DFT results

Formula; Symmetry; System; Theory; Surface energy γ [J m-2]
V5Se8; P-1; (001) surface; GGA-PBEsol; 0.55
MnNiSi; Pnma; (101) surface; r²SCAN; 1.91
V3O; P42/mnm; (110) surface; r²SCAN; 2.17
Ga2InSc2; P4/mbm; (211)-oriented surface; r²SCAN; 1.22
BMn3; P42/n; (001)-oriented surface; r²SCAN; 2.29
Ti2AuB; Cmcm; (010) surface; r²SCAN; 1.60
Hf15O32Os; P1; (10-1)-oriented surface; r²SCAN; 1.47
SnGe3(SeO3)8; P-1; (001) surface; r²SCAN+rVV10; 0.78